At the r2SCAN+rVV10 level, NbRu (Pmmn) shows an enthalpy of formation of 0.10 eV atom⁻¹.